r2SCAN+rVV10 with HSE06 band edges predicts that F-43m ZnTe(110) on Pnma BaCl2(100) has a valence band discontinuity ΔEv (positive if higher in ZnTe) of 3.48 eV and a conduction band discontinuity ΔEc (positive if higher in ZnTe) of -0.739 eV. r2SCAN+rVV10 with HSE06 band edges gives a t-HfO2(100)/InGaSb2(112) [zincblende (110)] junction a valence band discontinuity ΔEv (positive if higher in HfO2) of -3.88 eV and a conduction band discontinuity ΔEc (positive if higher in HfO2) of 2.31 eV. r2SCAN+rVV10 with HSE06 band edges predicts that a CuRhO2(10-11)/monoclinic Ga2O3(100) junction, fit 2 has a valence band discontinuity ΔEv (positive if higher in CuRhO2) of 1.64 eV and a conduction band discontinuity ΔEc (positive if higher in CuRhO2) of -0.233 eV. r2SCAN+rVV10 with HSE06 band edges gives a triclinic HfZrO4(101) [baddeleyite (-101)]/BeSiN2(010) junction a valence band discontinuity ΔEv (positive if higher in HfZrO4) of -1.37 eV and a conduction band discontinuity ΔEc (positive if higher in HfZrO4) of -2.51 eV. r2SCAN+rVV10 with HSE06 band edges predicts that P63/m Si3N4(10-10) on P63/mmc BN(0001) has a valence band discontinuity ΔEv (positive if higher in Si3N4) of 0.474 eV and a conduction band discontinuity ΔEc (positive if higher in Si3N4) of 0.748 eV. r2SCAN+rVV10 with HSE06 band edges predicts that a KHgF3(110)/CuInS2(110) junction has a valence band discontinuity ΔEv (positive if higher in KHgF3) of -1.47 eV and a conduction band discontinuity ΔEc (positive if higher in KHgF3) of -0.489 eV. r2SCAN+rVV10 with HSE06 band edges gives a LaScO3(100)/GaP(110) junction a valence band discontinuity ΔEv (positive if higher in LaScO3) of -2.71 eV and a conduction band discontinuity ΔEc (positive if higher in LaScO3) of 0.917 eV. r2SCAN+rVV10 with HSE06 band edges predicts that a BaZnF4(110)/ScAlN2(100) [wurtzite (11-20)] junction, fit 2 has a valence band discontinuity ΔEv (positive if higher in BaZnF4) of -3.28 eV and a conduction band discontinuity ΔEc (positive if higher in BaZnF4) of -0.327 eV. r2SCAN+rVV10 with HSE06 band edges gives a NdPdBi(110)/InP(110) junction (remark: 4f levels left out) a valence band discontinuity ΔEv (positive if higher in NdPdBi) of 1.19 eV and a conduction band discontinuity ΔEc (positive if higher in NdPdBi) of 0.0213 eV. r2SCAN+rVV10 with HSE06 band edges predicts that a RbHoO2(0001)/InSe(0001) (P63/mmc) junction (remark: 4f levels left out) has a valence band discontinuity ΔEv (positive if higher in RbHoO2) of 0.757 eV and a conduction band discontinuity ΔEc (positive if higher in RbHoO2) of 4.70 eV. r2SCAN+rVV10 with HSE06 band edges gives R-3m KPrS2(10-14) on R-3m KYS2(10-14) (remark: 4f levels left out) a valence band discontinuity ΔEv (positive if higher in KPrS2) of -0.0426 eV and a conduction band discontinuity ΔEc (positive if higher in KPrS2) of -0.218 eV. r2SCAN+rVV10 with HSE06 band edges predicts that a ZnGa2Se4(001)/Si(100) junction, fit 2 has a valence band discontinuity ΔEv (positive if higher in ZnGa2Se4) of -1.69 eV and a conduction band discontinuity ΔEc (positive if higher in ZnGa2Se4) of -0.376 eV. r2SCAN+rVV10 with HSE06 band edges gives a Bi2In4S9(100)/AlP(110) junction a valence band discontinuity ΔEv (positive if higher in Bi2In4S9) of -1.71 eV and a conduction band discontinuity ΔEc (positive if higher in Bi2In4S9) of -1.67 eV. r2SCAN+rVV10 with HSE06 band edges predicts that a CuGaSe2(110)/NbRuSb(110) junction has a valence band discontinuity ΔEv (positive if higher in CuGaSe2) of -0.0275 eV and a conduction band discontinuity ΔEc (positive if higher in CuGaSe2) of 0.343 eV. r2SCAN+rVV10 with HSE06 band edges gives Ia-3 Gd2O3(110) on Cc Cu2SiSe3(010) (remark: 4f levels left out) a valence band discontinuity ΔEv (positive if higher in Gd2O3) of -3.08 eV and a conduction band discontinuity ΔEc (positive if higher in Gd2O3) of 0.900 eV. r2SCAN+rVV10 with HSE06 band edges gives P63mc GaN(11-20) on R-3 MnTiO3(01-12) a valence band discontinuity ΔEv (positive if higher in GaN) of -0.170 eV and a conduction band discontinuity ΔEc (positive if higher in GaN) of -0.326 eV. r2SCAN+rVV10 with HSE06 band edges predicts that I-42m Cu2HgGeS4(001) on Fd-3m Si(110), fit 2 has a valence band discontinuity ΔEv (positive if higher in Cu2HgGeS4) of -0.286 eV and a conduction band discontinuity ΔEc (positive if higher in Cu2HgGeS4) of -0.319 eV. r2SCAN+rVV10 with HSE06 band edges gives an YScO3(001)/ZnSe(110) junction a valence band discontinuity ΔEv (positive if higher in YScO3) of -1.38 eV and a conduction band discontinuity ΔEc (positive if higher in YScO3) of 2.58 eV. r2SCAN+rVV10 with HSE06 band edges gives a SrBi2O4(100)/cubic CdSe(110) junction a valence band discontinuity ΔEv (positive if higher in SrBi2O4) of -0.996 eV and a conduction band discontinuity ΔEc (positive if higher in SrBi2O4) of 1.15 eV. r2SCAN+rVV10 with HSE06 band edges gives a zinc-blende BN(110)/LiF(100) junction a valence band discontinuity ΔEv (positive if higher in BN) of 2.64 eV and a conduction band discontinuity ΔEc (positive if higher in BN) of -3.41 eV. r2SCAN+rVV10 with HSE06 band edges gives I4/mcm AgAuF4(110) on Fm-3m CeO2(110) a valence band discontinuity ΔEv (positive if higher in AgAuF4) of -0.264 eV and a conduction band discontinuity ΔEc (positive if higher in AgAuF4) of -1.44 eV. r2SCAN+rVV10 with HSE06 band edges predicts that Pnma Sn2S3(001) on C2 BaTi2O5(10-1) has a valence band discontinuity ΔEv (positive if higher in Sn2S3) of 2.51 eV and a conduction band discontinuity ΔEc (positive if higher in Sn2S3) of 0.161 eV. r2SCAN+rVV10 with HSE06 band edges gives F-43m BeSe(110) on Amm2 BaTiO3(100), fit 2 a valence band discontinuity ΔEv (positive if higher in BeSe) of 2.06 eV and a conduction band discontinuity ΔEc (positive if higher in BeSe) of 1.88 eV. r2SCAN+rVV10 with HSE06 band edges predicts that a RbLuS2(0001)/GaP(110) junction, fit 3 has a valence band discontinuity ΔEv (positive if higher in RbLuS2) of 1.16 eV and a conduction band discontinuity ΔEc (positive if higher in RbLuS2) of 2.18 eV. r2SCAN+rVV10 with HSE06 band edges gives P42/mnm MnF2(101) on I-42m Zr3GeO8(101), fit 2 a valence band discontinuity ΔEv (positive if higher in MnF2) of 0.636 eV and a conduction band discontinuity ΔEc (positive if higher in MnF2) of -0.262 eV. r2SCAN+rVV10 with HSE06 band edges predicts that a MgSe(100)/BaWO4(001) junction has a valence band discontinuity ΔEv (positive if higher in MgSe) of 3.48 eV and a conduction band discontinuity ΔEc (positive if higher in MgSe) of -0.203 eV. r2SCAN+rVV10 with HSE06 band edges predicts that Pm-3m Ca3BiN(110) on Pm-3m Ca3SnO(110) has a valence band discontinuity ΔEv (positive if higher in Ca3BiN) of -0.432 eV and a conduction band discontinuity ΔEc (positive if higher in Ca3BiN) of 0.0360 eV. r2SCAN+rVV10 with HSE06 band edges gives an AlP(110)/tetragonal BaTiO3(110) junction, fit 4 a valence band discontinuity ΔEv (positive if higher in AlP) of 1.03 eV and a conduction band discontinuity ΔEc (positive if higher in AlP) of 0.00765 eV. r2SCAN+rVV10 with HSE06 band edges gives a MgO(100)/B6As(10-11) junction a valence band discontinuity ΔEv (positive if higher in MgO) of 0.575 eV and a conduction band discontinuity ΔEc (positive if higher in MgO) of 3.88 eV. r2SCAN+rVV10 with HSE06 band edges gives a RbO(001)/LaYO3(001) junction, fit 2 a valence band discontinuity ΔEv (positive if higher in RbO) of 3.21 eV and a conduction band discontinuity ΔEc (positive if higher in RbO) of 0.352 eV. r2SCAN+rVV10 with HSE06 band edges gives a trigonal La2O3(0001)/Si(111) junction, fit 2 a valence band discontinuity ΔEv (positive if higher in La2O3) of -2.26 eV and a conduction band discontinuity ΔEc (positive if higher in La2O3) of 1.90 eV. Measurements on the interface of Si with La2O3 find a valence band offset of 3 eV (Si's edge is the higher, film, XPS) and a conduction band offset of 2.3 eV (La2O3's edge is the higher, film, XPS). r2SCAN+rVV10 with HSE06 band edges gives a KN3(001)/BaSnO3(100) junction a valence band discontinuity ΔEv (positive if higher in KN3) of 1.64 eV and a conduction band discontinuity ΔEc (positive if higher in KN3) of 4.58 eV.